Within DFT (PBEsol), the (010) facet of InAlPAs (Cc) (12.2 Å slab) is found to have a surface formation energy of 0.74 J/m^2. Within MACE-MPA-0 (machine-learned potential), the (110) facet of cadmium telluride (9.4 Å slab) is found to have a surface formation energy of 0.16 J/m^2.